{"compound": "K2Hf3O8", "space_group": "P-1, No. 2", "method": "r2SCAN0", "V/N [Å³/atom]": 15.4}
{"compound": "Ti8Sr8N15", "space_group": "P-4m2, No. 115", "method": "DFT (r2SCAN)", "V/N [Å³/atom]": 15.0}